DFT results

According to r2SCAN, Ca2Pt4ZnAl3 [P-4m2] has a G of 33.1 GPa, a modulus of elasticity of 90.8 GPa, a ν of 0.37, a density of 9.07 g/cc, a bulk modulus (K) of 117 GPa and a universal anisotropy of 0.45.

At the r2SCAN level, Mg5Ni [C2/m] shows a Re ε_r at 633 nm wavelength of -19 and an ε″(633 nm) of 29.

According to r2SCAN, the 237Np Mössbauer spectrum of KHg2Np3Cl12 [C2/m] has an average isomer shift relative to NpAl2 of 8 mm/s.

At the r2SCAN level, Sr2La2MgTi3O12 [P21/c] shows a mean Bader atomic volume of strontium of 15.4 Å^3, a mean Bader atomic volume of lanthanum of 17.6 Å^3, a mean Bader atomic volume of magnesium of 4.3 Å^3, a mean Bader atomic volume of titanium of 6.7 Å^3 and a mean Bader atomic volume of oxygen of 12.6 Å^3.

At the r2SCAN level, La2Au3Al [#25] shows a reflectivity (450 nm) of 45 %, a reflectivity (550 nm) of 53 %, a reflectivity (633 nm) of 59 % and a reflectivity (650 nm) of 60 %.

At the r²SCAN+U level, SrCaMnNbO6 [#119] shows a maximum sphere-projected spin moment of 3.26 Bohr magnetons.

According to r2SCAN, ordered Pd2Sn0.5Ge0.5 [#62] has a number of 4d electrons per palladium atom in filled states of 9.3, a centre of gravity of the occupied Pd 4d states with respect to the Fermi energy of -3.23 eV, a number of 5s electrons per tin atom in filled states of 1.4, a centre of gravity of the occupied Sn 5s states with respect to the Fermi energy of -8.10 eV, a number of 5p electrons per tin atom in filled states of 2.6 and a centre of gravity of the occupied Sn 5p states with respect to the Fermi energy of -3.81 eV.

At the r²SCAN+rVV10 level, AgCdAsTe3 [#9] shows a cell volume per atom of 29.4 Å³/atom.

At the r²SCAN+rVV10 level, Na2SrNpTe4 [#10] shows a number of 6d electrons per neptunium atom in filled states of 2.3, a number of 5f electrons per neptunium atom in filled states of 4.0, a DOS-weighted average of E − E_VBM over occupied Np 5f states of -1.15 eV, a number of 5s electrons per tellurium atom in filled states of 1.7, a DOS-weighted average of E − E_VBM over occupied Te 5s states of -10.00 eV and a number of 5p electrons per tellurium atom in filled states of 4.8.

According to r2SCAN, LuRu2Si2 [#139] has a Ru quadrupolar coupling constant C_Q (absolute value) of 70.0 MHz, a maximum ruthenium nuclear quadrupole resonance (NQR) frequency of 21.0 MHz, a Si-site V_zz of 1.73 ×10²¹ V/m² and an asymmetry parameter of the electric field gradient at Si of 0.00.

According to r2SCAN, Ti2Fe5SiB2 [P4/mbm] has an average Bader charge of Ti of 1.47 e, an average Bader charge of Fe of -0.30 e, an average Bader charge of Si of 0.05 e and an average Bader charge of B of -0.73 e.

According to r2SCAN, Zr3Bi [P4/mmm] has a Re ε_r at 633 nm wavelength of -0.42 and an ε″(633 nm) of 19.

According to r²SCAN+U, Ba2Mn(BO3)2 [#12] has a heat of formation of -2.90 eV/atom.

According to r²SCAN+rVV10 shifted to the HSE06 gap, Sn2SiS4 [#11] has a refractive index at 589 nm nearly normal to the bc plane of 3.01, a principal index of refraction at λ = 589 nm with vibration direction 4° from c of 3.15 and a n (E ∥ b, λ = 589 nm) of 3.28.

At the r²SCAN+rVV10 level, Ba2CrSe4 [#62] shows a heat of formation of -1.61 eV/atom.

According to r2SCAN, TlZnAlF6 [#74] has a mean Bader atomic volume of thallium of 32.3 Å^3, a mean Bader atomic volume of zinc of 8.4 Å^3, a mean Bader atomic volume of aluminum of 3.0 Å^3 and a mean Bader atomic volume of fluorine of 13.7 Å^3.